Simulation summary

## InAl2P3 (P3m1), +2% uniaxial strain along [1-100], other dimensions held
AM05 results
strain energy per atom: 3.760 meV/atom
uniaxial normal stress (compression negative): 2.687 GPa

## fcc iridium (Fm-3m)
SCAN results
N(E) within ~0.2 eV of EF: 0.769 states/eV per atom
mean magnitude of the group velocity on the Fermi surface: 8.995 10⁵ m/s
VRH shear modulus G: 270.8 GPa
E_VRH: 664.6 GPa
elastic tensor component C11: 714.8 GPa
elastic tensor component C12: 252.2 GPa
measured: shear modulus 210 GPa (fcc, 293 K), Young's modulus 524 GPa (annealed), C11 600 GPa (fcc, single crystal, 298 K), C12 249 GPa (fcc)

## TaW₂Ge₃Si₃ (Cm)
GGA-PBE results
N(E) within ~0.2 eV of EF: 0.251 states/eV per atom

## Cs₂SiS₄ (C2/m)
PET-MAD-S 1.6 (machine-learned potential) results
remark: without LO-TO splitting
highest Γ-point phonon frequency: 608 cm⁻¹